Computed values

With PET-MAD-S 1.6 (machine-learned potential), we obtain for ReMoSe₄ (rhenium molybdenum selenide) (space group No. 35) (remark: doubtful: it includes the strain energy of another functional's geometry) a formation energy from the elements of -0.46 eV/atom.